DFT results

Calculations on an O atom (bonded to 1 In, 1 Ga and 2 Zn; 3.53 Å from the defect) at interstitial H (charge +1; as a hydroxyl; nearest metals Zn at 2.4 Å, Zn at 2.4 Å, In at 2.5 Å, In at 2.6 Å and Ga at 2.7 Å) in a-InGaZnO (In:Ga:Zn = 2:1:2) with HSE06 on r2SCAN geometries (remark: such values missed their lab check; a learned potential made the glass) yield a NQCC C_Q for ¹⁷O of -1.39 MHz. With LAK on r2SCAN geometries, we obtain for an O atom (bonded to 2 In and 1 Ga; 3.34 Å from the defect) at an O vacancy (charge 0; the missing O was bonded to 3 Ga; nearest metals Ga at 1.5 Å, Ga at 1.6 Å, Ga at 2.6 Å, In at 3.1 Å and Ga at 3.4 Å) in amorphous ternary oxide containing indium and gallium in a mole ratio of 1 to 2 (remark: such values missed their lab check; a learned potential made the glass) a NQCC C_Q for ¹⁷O of 4.59 MHz. Calculations on an O atom (bonded to 4 In; 3.97 Å from the defect) at interstitial H (charge -1; as a hydroxyl; nearest metals Ga at 2.5 Å, In at 2.7 Å, In at 2.9 Å, In at 2.9 Å and In at 2.9 Å) in a-InGaZnO (In:Ga:Zn = 10:1:1) with HSE06 on r2SCAN geometries (remark: such values missed their lab check; a learned potential made the glass; metals trap two of the electrons, and in HSE06 such forms are almost never as stable as charge +1; the sign means little, as η is near 1) yield a NQCC C_Q for ¹⁷O of 2.44 MHz. With r2SCAN meta-GGA, we obtain for an O atom (bonded to 1 In and 2 Ga; 1.66 Å from the defect) at an O vacancy with one H 5.5 Å away (charge +1; as H on metal; the missing O was bonded to 1 In and 2 Ga; the metals nearest to the vacant site are Ga at 1.8 Å, Ga at 2.1 Å, In at 2.3 Å, Ga at 2.8 Å and Ga at 3.3 Å) in a-InGaZnO (In:Ga:Zn = 2:3:1) (remark: such values missed their lab check; a learned potential made the glass) a NQCC C_Q for ¹⁷O of 5.65 MHz and an EFG asymmetry parameter η of 0.37.